{"formula": "FeIr2W", "sg": "P4/mmm", "case": "neutral W-site vacancy (V_W), 32-site supercell", "xc": "PBEsol", "mean outward shift of the defect site's first shell of neighbours [Å]": -0.014, "largest shift of a host atom [Å]": 0.092}
{"formula": "Ba2MgGa4Al3", "sg": "P-4m2", "case": "neutral Mg-on-Ba antisite, 30-atom cell", "xc": "r2SCAN", "mean outward shift of the defect site's first shell of neighbours [Å]": -0.053, "largest shift of a host atom [Å]": 0.097}
{"formula": "GaIn2PSb2", "sg": "P3m1", "case": "neutral P-on-In antisite defect (P_In) (next to 3 P and 1 Sb), 24-site supercell", "xc": "r2SCAN", "mean outward shift of the defect site's first shell of neighbours [Å]": -0.128, "largest shift of a host atom [Å]": 0.218}
{"formula": "CdHgTe7Zn5", "sg": "R3m", "case": "neutral Hg-on-Zn antisite defect (Hg_Zn) (site 1 of 5), 42-site supercell", "xc": "r2SCAN", "mean outward shift of the defect site's first shell of neighbours [Å]": 0.149, "largest shift of a host atom [Å]": 0.161}
{"formula": "Lu2Ge2O7", "sg": "C2/m", "case": "neutral Ge vacancy, 33-atom cell", "xc": "r2SCAN", "mean outward shift of the defect site's first shell of neighbours [Å]": 0.143, "largest shift of a host atom [Å]": 0.453}
{"formula": "Fe4GaSc", "sg": "F-43m", "case": "neutral Sc-site vacancy (V_Sc), 24-site supercell", "xc": "r2SCAN", "mean outward shift of the defect site's first shell of neighbours [Å]": -0.025, "largest shift of a host atom [Å]": 0.072}
{"formula": "Mg3O4Zn", "sg": "C2/m", "case": "neutral O-site vacancy (V_O) (site 3 of 4), 32-site supercell", "xc": "r2SCAN", "mean outward shift of the defect site's first shell of neighbours [Å]": 0.021, "largest shift of a host atom [Å]": 0.074}
{"formula": "CuRu2Ti3", "sg": "P4/mmm", "case": "neutral Ti-on-Cu antisite defect (Ti_Cu), 24-site supercell", "xc": "r2SCAN", "mean outward shift of the defect site's first shell of neighbours [Å]": 0.023, "largest shift of a host atom [Å]": 0.027}